Simulation summary

crystal  symmetry  case  theory  result
BiO$_{3}$Sc  R3c  -  r2SCAN  ionisation energy of a hydrogen-like donor 8.8 meV; donor Bohr radius 21.1 Å; effective static dielectric constant seen by a point charge 38.6
BaLaGaO4  P212121  -  a fit to the RPA's screening (on r2SCAN's bands)  screening wavenumber 1.40 Å⁻¹
Ca$_{4}$HfN$_{4}$  P-1  -  r2SCAN  crystal density 4.34 g cm⁻³; decomposition energy ΔE$_{d}$ (compound minus competing phases) -16 meV per atom; cohesion energy 5.11 eV per atom
MgFeGaO4  Imma  (110) surface  r2SCAN+U  IP 5.74 eV